dimerized Ge(100) (2×1) with one Ge-H bond on every dimer atom vs. a-SiO$_2$ with [OH] = 4.1 nm⁻², initial uptake of tricarbonyl(trimethylenemethane)ruthenium with no inhibitor, precursor pressure of 10 Pa | transition-state theory on HSE06-D3(BJ)//r²SCAN+rVV10 (no better than guessing on published processes) (remark: r2SCAN+rVV10 missed its lab check on sticking probabilities; first steps on ideal surfaces, not a film's selectivity; one patch of a glass that a learned potential made; the reference surface relaxed to a lower form; the slab has a lower form; this approach missed its lab check on selectivity) | log10 uptake rate ratio (H-terminated Ge/SiO$_2$) at 150 °C: -9.2